Simulation summary

rhombohedral MoSiC₂ [#160] by PBEsol → min. optical phonon freq. at Γ (imag. as negative) 134.8 cm-1